Simulation summary

r2SCAN+U run on Mn2PtTiO6 [No. 146] finished: site magnetic moment (max.) = 4.15 μ_B, magnetisation μ0M = 0.00 T, FM stabilisation energy against the most favourable competing order = -15.4 meV per magnetic atom
r2SCAN meta-GGA run on Rb4VP2H2 [I4/mmm] (remark: the magnetic order is undecided) finished: site magnetic moment (max.) = 1.14 μ_B, magnetisation μ0M = 0.04 T, modulus of the electron spin polarization P(EF) = 100 %, FM stabilisation energy against the most favourable competing order = 0.1 meV per magnetic atom